Computed values

We ran hybrid DFT (HSE06) on Cd2HgMgSSe3 (Pm) and found that its mixing energy relative to Cd3MgSSe3 and Hg3MgSSe3 in the Pm structure is 2.519 meV per atom.